First-principles data

Compound & Space group & Functional & Electron effective mass [electron masses] \\
\hline
ZnAl$_{2}$SnN$_{4}$ & #6 & HISS & 0.27 \\